Compound, Case, Functional, Remark, Energy above the average of the two neighbouring charge states (positive values indicate a form that is never stable) [eV]
amorphous InGaZnO₄ quenched at 270 K/ps, "O vacancy (charge +1; the missing O was bonded to 2 In and 1 Ga; nearest metals Ga at 2.0 Å, In at 2.3 Å, In at 2.6 Å, Zn at 2.8 Å and In at 3.1 Å)", HSE06 hybrid DFT, not checked against measurements; a learned potential made the glass, 0.23